DFT results

3C-SiC (F-43m), W on Si's site, 3C polytype, charge +1, spin 1/2, about D2d symmetry, nucleus: Si with 4 C at 1.87 to 1.90 Å, 3.13 Å from the atom with the most spin, mean of 8 alike
functional: PBEsol on HSE06 geometries
remark: not a gapped ground state in this method; the isotropic part lacks core polarization
Si-29 contact hyperfine constant: -39.0 MHz
²⁹Si dipolar hyperfine coupling T (A∥ = a_iso + 2T): -2.38 MHz

diamond cubic Si (Fd-3m), B on Si's site next to interstitial Ni, charge 0, spin 1/2, about Cs symmetry, nucleus: Si with 1 B at 2.17 Å, 3 Si at 2.38 to 2.42 Å and 1 Ni at 2.54 Å, 2.54 Å from the atom with the most spin
functional: DD-PBE0 on HSE06 geometries
remark: another electronic state than HSE06's; the isotropic part lacks core polarization
Si-29 contact hyperfine constant: -5.81 MHz
²⁹Si dipolar hyperfine coupling T (A∥ = a_iso + 2T): -2.99 MHz

low quartz (SiO₂), B_Si–Liᵢ, charge +1, spin 1/2, about C1 symmetry, nucleus: Si with 4 O at 1.59 to 1.67 Å, 1.67 Å from the atom with the most spin
functional: PBEsol on HSE06 geometries
remark: the isotropic part lacks core polarization
Si-29 contact hyperfine constant: 32.3 MHz
²⁹Si dipolar hyperfine coupling T (A∥ = a_iso + 2T): -0.64 MHz

β-Si₃N₄, substitutional vanadium on the Si site, charge 0, spin 1/2, about Cs symmetry, nucleus: Si with 4 N at 1.72 to 1.74 Å, 3.05 Å from the atom with the most spin, mean of 2 alike
functional: r²SCAN on HSE06 geometries
remark: the isotropic part lacks core polarization
Si-29 contact hyperfine constant: -24.3 MHz
²⁹Si dipolar hyperfine coupling T (A∥ = a_iso + 2T): -1.16 MHz